DFT results

Compound  Symmetry  Method  Result
tetragonal La4RhAu  P4/mcc  r2SCAN  minimum La–Rh interatomic distance 3.07 Å; minimum La–Au interatomic distance 3.23 Å
orthorhombic Ba7Bi3N2  Cmmm  r2SCAN+rVV10  minimum Ba–N interatomic distance 2.58 Å; minimum Ba–Bi interatomic distance 3.58 Å